First-principles data

Q: What does DD-PBE0 on HSE06 geometries give for the Mg_Si–Si_C pair in 4H-SiC (4H polytype, charge +3, spin 1/2, on the quasi-cubic site of C and the quasi-cubic site of Si, about Cs symmetry, nucleus: Si with 4 C at 1.86 to 1.89 Å, 2.86 Å from the atom with the most spin, mean of 3 alike) (remark: the isotropic part lacks core polarization)?
A: The isotropic ²⁹Si hyperfine coupling a is -20.9 MHz and the axial ²⁹Si hyperfine coupling b (A∥ = a + 2b) is -1.99 MHz.

Task: estimate the DFT (r2SCAN) result for the Si_As–Li_i pair in zincblende GaAs (F-43m) (charge 0, C3v symmetry, atom: the defect's Si, with 4 Ga and 1 Li as neighbours).
Answer: single-atom (Einstein) wavenumber (stiffest axis, with all other atoms held) 388 cm-1, single-atom (Einstein) wavenumber (middle axis, with all other atoms held) 326 cm-1 and single-atom (Einstein) wavenumber (softest axis, with all other atoms held) 326 cm-1

Task: estimate the harmonic transition-state theory on optB88-vdW//rev-vdW-DF2 result for the reaction Ir(hfac)(CO)2* → Ir(CO)2* + hfac* on Ir(111) precovered with 11.2 Al per nm² (1.61 nm² cell, hfac: hexafluoroacetylacetonate) (remark: the same calculation in rev-vdW-DF2 missed its lab check on clean surfaces' barriers; the surface itself rearranges; the search may have missed a lower arrangement of the layer; the saddle is mainly another motion than the bond's breaking; may be too fast, as any rise to the separated fragments isn't counted; further bonds break past the saddle).
Answer: log10 of the reaction probability per collision from the gas (300 °C) 0.0

Q: What does PBEsol on HSE06 geometries give for Mg on Hf's site next to Sc on Hf's site in monoclinic HfO2 (P21/c) (charge 0, spin 1/2, about C1 symmetry, nucleus: Hf with 7 O at 2.03 to 2.30 Å, 2.3 Å from the atom with the most spin) (remark: the isotropic part lacks core polarization)?
A: The isotropic ¹⁷⁷Hf hyperfine coupling a is -4.77 MHz and the axial ¹⁷⁷Hf hyperfine coupling b (A∥ = a + 2b) is 0.77 MHz.

Q: What does r2SCAN+rVV10 give for Ca/Zr co-substituted Al0.75Sc0.25N in the layered hexagonal phase, kept flat, with cation-site fractions of 8.33% and 8.33%, respectively (zero pressure, one Al28Sc12Zr4Ca4N48 SQS) (remark: not checked against measurements)?
A: The lattice constant a is 3.492 Å and the lattice constant c is 4.377 Å.

Task: estimate the PBEsol on r2SCAN geometries result for Ir diffusing by the vacancy mechanism in RhAl (Pm-3m) (on the Rh sublattice, in a pair with one Rh vacancy) (remark: not checked against measurements; activation energies built on it missed their lab check).
Answer: migration barrier (in all three dimensions) 4.25 eV and top of the highest hop in which the guest moves (above the lowest guest-vacancy pair) 4.25 eV

Q: What does rev-vdW-DF2 give for a single Hf-for-Ta substitution 0.8 Å under the terminating Si plane of TaSi2(10-12)?
A: The distance from Hf to the nearest Ta is 3.24 Å.

Task: estimate the rev-vdW-DF2 on r2SCAN+rVV10 geometries result for the reaction Si-CH3 + H2S → Si-SH + CH4 of one molecule with one Si-CH3 bond in methylated silica glass (SiCOH) with equal numbers of methyl groups and Si atoms (simulation cell Si22C22O33H66) (one site picked for a low-lying TS, d(Si–C) = 1.85 Å, attacked Si bound to 2 O + 2 C, leaving C to 3 H + 1 Si, ∠Si–C–X = 111°, 111°, 113°) (remark: the same calculation in r2SCAN+rVV10 missed its lab check on reaction energies; the glass is a bond-switching model).
Answer: reaction energy (from the free gas and the empty glass, with the by-product removed to the gas, negative if favourable) -0.67 eV

Q: What does HISS give for the W_In–V_Ga pair in InGaZnO4 (P2/m) (cation-ordered structure, In site coordinated by 6 O, average distance 2.19 Å, total magnetic moment 0 μB for q = 0 and 1 μB for q = -1, metastable configuration for q = 0) (remark: the same atoms are lower as another defect; such values missed their lab check)?
A: The vertical photoionization energy (electron release from charge -1) is 2.05 eV and the vertical emission energy if radiative (hole capture at charge -1) is 2.00 eV.

Task: estimate the r2SCAN-D4/SMD//B3LYP-D4 result for H3O⁺-assisted hydrolysis of Si(OSiH3)F2–OSiH3 (a cluster mimicking SiO2) at the Si–O bond in water (1 extra explicit H2O, 1 M etchant, associative mechanism) (remark: this method missed its lab check; in ωB97M-V/SMD it lies below a neighboring minimum, so is no barrier from that side; with so few waters the separated reactants lie too high, so the etchant seems too reactive).
Answer: Gibbs energy of the first transition state relative to the separated reactants (Si-O forms, 25 °C) 89.9 kJ/mol

Task: estimate the PW6B95-D3(BJ)//ωB97X-D3(BJ) result for the product complex of the gas-phase abstraction Ir(Me-amd)(CO)2 + OH → Ir(CH3NC(CH3)NCH2)(CO)2 + H2O (doublet; Me-amd: N,N'-dimethylacetamidinate) (remark: not checked against measurements).
Answer: enthalpy at 298 K relative to the separated reactants -152.1 kJ/mol

Q: What does RPBE on r2SCAN geometries give for the point defect Zn_Al in Ru2Al3 (I4/mmm) (lowest-energy inequivalent site) (remark: not checked against measurements)?
A: The solution energy (against bulk Zn and bulk Al) is 1.20 eV.

Q: What does DFT (r2SCAN) give for Be (P63/mmc) (in shear on (0001) along [1-100], other stresses relaxed)?
A: The volume change (at 1.4% shear strain) is 0.0 %, the volume change (at 3.5% shear strain) is 0.1 %, the volume change (at 7% shear strain) is 0.2 %, the volume change (at 10.5% shear strain) is 0.3 %, the volume change (at 12.2% shear strain) is 0.4 % and the volume change (at 14% shear strain) is 0.5 %.

Task: estimate the HSE06 on r2SCAN+rVV10 geometries result for 2H-MoTe2 (P63/mmc) with Br on 6.25% of the Te sites (1.6×10²¹ cm⁻³) (bulk layered crystal, periodic array of neutral dopants, at the undoped r2SCAN+rVV10 lattice, site symmetry m, no spin-orbit coupling) (remark: not checked against measurements).
Answer: calculated band gap of the undoped host 1.181 eV

Q: What does r2SCAN on HSE06 geometries give for N on O's site next to N on O's site in anatase TiO2 (I41/amd) (charge -1, spin 1/2, about C1 symmetry, nucleus: O with 3 Ti at 1.92 to 2.00 Å, 2.53 Å from the atom with the most spin) (remark: this charge is never the stable one)?
A: The quadrupole coupling eQVzz/h of ¹⁷O is -0.92 MHz and the net spin on the atom (in its Voronoi cell) is 0.015 electrons.

Task: estimate the r2SCAN-D4/SMD//B3LYP-D4 result for the aqueous cleavage of the Hf-O bond of Hf(OH)3-OHf(OH)3 (a cluster model of HfO2) by oxalic acid (3 additional explicit H₂O, etchant at 1 mol L⁻¹, path starting with binding of the new group at the metal center) (remark: this method missed its lab check; includes the metal's uptake of water; the metal may hold too few waters; forms with a further bridge, which can be much lower, were left out).
Answer: Gibbs energy of the first intermediate relative to the separated reactants (with the bond whole and a new group other than water on the metal, 25 °C) -145.5 kJ/mol, Gibbs energy of the second transition state relative to the separated reactants (Hf-O forms, 25 °C) -116.4 kJ/mol, Gibbs energy of the second intermediate relative to the separated reactants (with the bond whole and a new group other than water on the metal, 25 °C) -171.3 kJ/mol, Gibbs energy of the third transition state relative to the separated reactants (Hf-O breaks, 25 °C) -123.1 kJ/mol and Gibbs energy of the product complex relative to the separated reactants (25 °C) -155.8 kJ/mol

Q: What does RPBE on r2SCAN geometries give for Ge migration by the vacancy mechanism in WC (P-6m2) (on W's site, paired with a vacancy of W, rich limits set by the pure elements or spontaneous vacancies, ignoring other compounds) (remark: the same calculation in r2SCAN missed its lab check; diffusion in real samples may be far faster)?
A: The activation energy of diffusion with equilibrium vacancies (W-rich) is 8.68 eV and the activation energy of diffusion with equilibrium vacancies (C-rich) is 8.27 eV.

Task: estimate the PBEsol ΔSCF on HSE06 geometries result for an In atom (bonded to 5 O at 2.08 to 2.19 Å; 2.7 Å from the defect's centre; 3.5 Å into the amorphous In2O3 from the interface) at interstitial H (charge +1; 2.1 Å into the amorphous In2O3 from the interface) in a stack of a-HfO2 on a-In2O3 (remark: atoms' shifts narrowly missed their lab check; one small model of the interface).
Answer: core-level In 3d binding-energy shift (relative to the mean line inside the amorphous In2O3 without the defect) 0.31 eV, initial-state part of the In 3d shift (relative to the mean line inside the amorphous In2O3 without the defect) 0.30 eV and final-state (screening) part of the In 3d shift (relative to the mean line inside the amorphous In2O3 without the defect) 0.01 eV

Q: What does DFT (r2SCAN) give for an O atom (bonded to 2 Ga and 1 Zn at 1.83 to 1.93 Å) (the higher in coupling of 2 such) in a-Ga-Zn-O (cation ratio Ga:Zn = 2:1) (defect-free, melt-quenched sample 8) (remark: such values missed their lab check; a learned potential made the glass)?
A: The quadrupole coupling C_Q of ¹⁷O is 5.27 MHz and the field-gradient asymmetry η is 0.24.

Q: What does PBEsol on HSE06 geometries give for the point defect Sb_C in C (Fd-3m) (charge 0, spin 1/2, about C3v symmetry, nucleus: Sb with 7 C at 1.87 to 2.58 Å, part of the defect and with the most spin) (remark: the cell is far too small for this state; the isotropic part lacks core polarization; in a test radical the isotropic part was over 25% off the all-electron value)?
A: The isotropic ¹²¹Sb hyperfine coupling a is 40.7 MHz and the axial ¹²¹Sb hyperfine coupling b (A∥ = a + 2b) is 46.1 MHz.

Q: What does DFT (r2SCAN) give for rhodium interstitial in hydrogenated SiCN glass, 21 at.% hydrogen (q = +1, cell-to-cell mean) (remark: the glass is a bond-switching model)?
A: The Bader charge of Rh (at the transition state of migration) is 0.17 e, the net spin moment (at the transition state of migration) is 1 μB, the distance from Rh to its nearest atom (at the transition state of migration) is 1.85 Å and the strain energy of the glass (at the transition state of migration) is 1.06 eV.

Q: What does DFT (r2SCAN) give for R3m InGaZnO4 with 11.1% of the Zn atoms replaced by Lu (1.4×10²¹ cm⁻³) (Ga and Zn on separate crystal planes, periodically arranged neutral dopants, cell fixed to the undoped r2SCAN one, spin-orbit interaction omitted) (remark: not checked against measurements)?
A: The shift of the valence band edge on doping (aligned at the host's cores) is -0.173 eV, the spectral weight kept by the valence band edge is 79 %, the share of the valence band edge on Lu is 0.7 %, the shift of the conduction band edge on doping (aligned at the host's cores) is -0.008 eV, the spectral weight kept by the conduction band edge is 99 % and the share of the conduction band edge on Lu is 1.4 %.

Q: What does rev-vdW-DF2 with HSE06 band edges give for the point defect Si_Al in MgAl2O4 spinel (μi = μi(pure element) for every species) (remark: not checked against measurements)?
A: The formation energy with Fermi level in mid gap is 1.14 eV and the most stable charge with Fermi level in mid gap is 1 e.

Q: What does HSE06 on r2SCAN+rVV10 geometries give for sphalerite-type AlN with In and Y occupying 12.5% and 12.5% of the cation sublattice, respectively (zero pressure, one Al36In6Y6N48 SQS) (remark: not checked against measurements)?
A: The energy relative to the wurtzite phase is 62.3 meV per formula unit.